Calculated properties

With PET-OMat-S (machine-learned potential), we obtain for Al2NiRh2Ru3 in P4/mmm a lowest Γ-point phonon frequency excluding acoustic modes (imaginary reported as negative) of 85.58 cm-1.